With r2SCAN+U, we obtain for Bi25FeO39 in R3 an electron band mass of 0.90 m₀.
With r2SCAN+U, we obtain for Cu3GeO4 in Pmn2_1, orthorhombic a worst-axis resistivity scaling figure of merit ρ0 × λ of 764 ×10⁻¹⁶ Ω m² and a spin polarization of the current of -100 %.